Calculated properties

compound, symmetry, system, functional, remark, result
Pd3AgCu2, P4/mmm, "neutral Ag-on-Cu antisite, 24-atom cell, from the pure elements", PBEsol, -, formation energy 0.54 eV
Ag2HgGeS2Te2, #42, -, r2SCAN, -, unit cell dimension a 8.446 angstrom; b-axis lattice constant 8.779 angstrom; unit cell dimension c 11.95 angstrom
stannite Cu2ZnGeSe4, I-42m, "Sb substituting for Zn, 1 in 4", PBEsol, doubtful: it includes the strain energy of another functional's geometry, substitution energy 2.00 eV
PdAgSn4, #123, -, PBEsol, -, compression modulus 78 GPa
Ta2PdSe6, C2/m, "Hf substituting for Ta, 1 in 6", HSE06+D3(BJ), -, mean density of states in a window of roughly ±0.4 eV centred on E_F 0.126 states/eV per atom
BiSb2GaTe6, #1, "two-dimensional structure, 2-layer slab", rVV10, -, mean nearest-neighbour distance 2.890 angstrom; thickness excluding van der Waals radii 18.29 angstrom; mean spacing of neighbouring layers 10.47 angstrom
TaCoAl2 (1 1 0), #123, film thickness 12.0 Å, PBEsol, -, net magnetic moment μ 0.07 Bohr magnetons per atom
MgAgCl3, #162, "aluminum at the magnesium position, 1/6 substitution", OFR2, doubtful: it includes the strain energy of another functional's geometry, substitution energy 2.95 eV